When a vacancy on the O sublattice in m-HfO₂ (on the O site with 4 Hf neighbours at a mean 2.20 Å, net spin 0 μB at charge 0 and 1 μB at charge -1) is calculated with r2SCAN (remark: the host also self-traps holes; such energies were too low in their lab check), the vertical photoluminescence energy for hole capture at charge -1 is 3.74 eV.
We ran r2SCAN on a complex of interstitial N and a substitutional S dopant in diamond cubic Si [Fd3̄m, No. 227] (net spin 0 μB at charge +1 and 1 μB at charge 0) (remark: depends on the cell's size; such energies were too low in their lab check) and found that its vertical photoluminescence energy for hole capture at charge 0 is 0.73 eV and its vertical optical transition energy for hole ionization at q = +1 is 0.77 eV.
When Pd on Si's site in 4H-SiC [P63mc] (on the hexagonal site of Si, net spin 3 μB at charge -1 and 2 μB at charge -2) is calculated with r2SCAN (remark: such energies were too low in their lab check), the vertical PL energy, conduction band electron captured by the defect at q = -1 is 0.14 eV, the vertical electron photoionization energy of the defect in charge state -2 is 0.62 eV, the vertical photoluminescence energy for hole capture at charge -2 is 1.98 eV and the vertical optical transition energy for hole ionization at q = -1 is 2.46 eV.
When P incorporated on the O sublattice in alpha-quartz SiO₂ (net spin 1 μB at charge +2 and 2 μB at charge +1, in a metastable form at charge +2) is calculated with DD-r²SCAN (remark: it has rearranged away from the named sites; the spin is unsure; such values missed their lab check), the vertical PL energy, conduction band electron captured by the defect at q = +2 is 4.35 eV, the vertical electron photoionization energy of the defect in charge state +1 is 10.21 eV, the vertical photoluminescence energy for hole capture at charge +1 is 0.37 eV and the vertical optical transition energy for hole ionization at q = +2 is 6.23 eV.